antifluorite Sr2Si, (110) face, terminated by Sr2Si over Sr2Si, from the bulk band edges / hybrid DFT (HSE06) / electron affinity 2.58 eV
Cu2V6O15 (P-1), (001) face, terminated by 2 V over 2 O and, on the other side, terminated by Cu over Cu and 2 O / DFT (r2SCAN) / mean surface energy 0.76 J/m² / mean tensile surface stress averaged over directions 0.4 N/m
tetradymite-type Sb2Te2Se (R-3m), (01-18) surface, ending in Te over Sb / r²SCAN+rVV10 / tensile surface stress averaged over directions 0.0 N/m
chalcopyrite MgSiP2, O(P) / r²SCAN with HSE06 band edges / unpaired electrons (charge +1) 0.00 / unpaired electrons (charge 0) 1 / unpaired electrons (charge -1) 0.00